Simulation summary

TiGeO4 (P21212), Si substituting for Ge, 1 in 8 by mBEEF (remark: doubtful: it includes the strain energy of another functional's geometry) -> substitution energy -2.61 eV
MnFe6Ga (P-6m2, No. 187), Al atom occupying a Fe lattice site (site 2 of 2), 1 in 18 by r2SCAN (remark: doubtful: it includes the strain energy of another functional's geometry) -> substitution energy -1.04 eV
ScRhPtSn (I-4m2, No. 119), Fe atom occupying a Rh lattice site, 1 in 8 by PBEsol -> substitution energy 1.39 eV
NiGe (P4/nmm, No. 129), Fe atom occupying a Ni lattice site, 1 in 16 by PET-OMat-S (machine-learned potential) -> substitution energy 0.47 eV
orthorhombic Cu2GeSe3, P atom occupying a Cu lattice site, 1 in 10 by HSE06 -> substitution energy 2.65 eV
FeSn2 (Fmmm, No. 69), Y atom occupying a Sn lattice site (site 1 of 2), 1 in 24 by SevenNet-0 (machine-learned potential) -> substitution energy -1.71 eV
Cd4Hg2SSe5 (R3, No. 146), As atom occupying a Hg lattice site (site 1 of 2), 1 in 4 by PBEsol (remark: doubtful) -> substitution energy 1.86 eV
Rb3MgH5 (I4/mcm, No. 140), Ga atom occupying a Mg lattice site, 1 in 4 by vdW-DF3-opt1 -> substitution energy 1.69 eV
HgZn3O4 (Pmn2_1, No. 31), Au atom occupying a Hg lattice site, 1 in 4 by PBEsol -> substitution energy 1.99 eV
zinc-blende ZnS (F-43m, No. 216), Bi atom occupying a S lattice site, 1 in 16 by BEEF-vdW -> substitution energy 3.92 eV
Zr5NiSb3 (P63/mcm), Zn substituting for Ni, 1 in 4 by r²SCAN+rVV10 -> substitution energy -0.17 eV
D022 VAl3, Zn atom occupying an Al lattice site (site 2 of 2), 1 in 27 by PET-MAD-S 1.6 (machine-learned potential) -> substitution energy 0.36 eV